First-principles data

- AlB2-type NbB2 (P6/mmm), Br substituting for B, 1 in 16: DFT (PBEsol) DOS within ~0.4 eV of EF 0.345 states/eV per atom
- tetragonal NbRb₂SeCl₅ (I4mm), neutral V_Nb defect, 36-atom cell: BEEF-vdW net magnetic moment of the simulation cell (spin only) 1.001 μB, highest spin magnetic moment among all atomic sites 0.374 μB
- cubic Hg₂Sb₂O₇ (Fd3̄m), neutral V_O defect (4-fold site), 44-atom cell: HSE06 hybrid DFT avg. 1NN radial relaxation around the defect (+ outward, − inward) -0.198 Å, displacement d_max of the most displaced host atom 1.236 Å
- orthorhombic SnNa₂I₂Cl₂ (Cmmm): DFT (PBEsol) cell volume per atom 31.4 A^3/atom
- Ra2TeH2, (101) film, about 8 Å thick (on the ordered crystal's own axes), with Cl for the outermost H: HSE06 hybrid DFT electron affinity (EA) 1.08 eV
- trigonal Zr₅Te₆ (P3̄m1), P_Te defect (site 3 of 3), 1 in 18: HSE06 hybrid DFT ΔE_sub -0.09 eV
- tetragonal TiPbO₃: r2SCAN meta-GGA a 3.868 Å, c 4.358 Å [lab value: a = 3.904, c = 4.151 Å (tetragonal)]
- mullite-type Fe₄Bi₂O₉, P_O defect (site 1 of 4), 1 in 18: r2SCAN meta-GGA (remark: not the ground state; doubtful: the run may have ended in a false, metastable or unconverged electronic or spin state) net magnetic moment of the simulation cell (spin only) 35 μB
- orthorhombic La₂OS₂ (Cmc2₁), (010)-oriented surface, 22.9 Å film: r2SCAN meta-GGA electron affinity (EA) 2.62 eV
- tetragonal ordered YCd₀.₅Zn₀.₅AsO (P4̄m2): DFT (PBEsol) (remark: doubtful) directional harmonic mean hole mass ⟨1/mh*⟩⁻¹ 0.287 m_e
- Ga5AlPAs5 (Cm), Sb substituting for As (site 4 of 5), 1 in 20: HSE06 hybrid DFT theoretical maximum gap around the Fermi energy 1.565 eV, theoretical energy separation between the highest filled and lowest empty states 1.565 eV
- monoclinic RuGdO₄ (P2₁/c): r2SCAN meta-GGA (remark: not the ground state; doubtful: it includes the strain energy of another functional's geometry) ΔEf -2.24 eV atom⁻¹
- Cu2ZnSnS4 (Pmn21), Ta substituting for Sn, 1 in 4: DFT-LDA (remark: doubtful: the moment doesn't fit the electron count, so bands are partly filled on this k-mesh) net magnetic moment of the simulation cell (spin only) 0.797 μB, highest spin magnetic moment among all atomic sites 0.468 μB
- monoclinic MnLiNaBr₂Cl₂ (Pm): SCAN (remark: doubtful) electron band mass 2.13 m_e
- monoclinic ZnSn₂PbS₄ (Cm): DSH theoretical maximum gap around the Fermi energy 1.788 eV, theoretical energy separation between the highest filled and lowest empty states 1.788 eV
- tetragonal ordered Ge₀.₄Si₀.₆ (I4₁), neutral Liᵢ defect, 40-atom cell: r2SCAN meta-GGA displacement d_max of the most displaced host atom 0.089 Å
- tetragonal Zn₂AgMg (I4/mmm): HSE12 DOS within ~0.4 eV of EF 0.230 states/eV per atom
- orthorhombic ordered In₀.₇₅Al₀.₂₅As₀.₅Sb₀.₅ (Fmm2): HSE06 hybrid DFT theoretical maximum gap around the Fermi energy 0.509 eV, theoretical energy separation between the highest filled and lowest empty states 0.509 eV
- rhombohedral TaLaBa₂O₆ (R3̄), Cu_Ta defect, 1 in 4: HSE06 hybrid DFT theoretical maximum gap around the Fermi energy 2.946 eV, theoretical energy separation between the highest filled and lowest empty states 1.282 eV
- GaAlS3 (R32), neutral Ga vacancy, 40-atom cell, from the pure elements: WC (remark: doubtful: it includes the strain energy of another functional's geometry) ΔEf 4.51 eV
- Cu3AsS4 (Pmn21), Pt substituting for As, 1 in 4: DFT (PBEsol) ΔE_sub 0.43 eV
- hexagonal In₃AuCa₃SiGe (P6̄): r2SCAN meta-GGA cell volume per atom 23.3 A^3/atom
- trigonal PdCo₂La₆ (P3̄1m), (112̄0)-oriented surface, 13.9 Å film: SG4 (remark: doubtful: it includes the strain energy of another functional's geometry) γ_surf 0.92 J/m^2
- triclinic CoFe₂Ni₃ (P1): EAM (force field) cell volume per atom 11.2 A^3/atom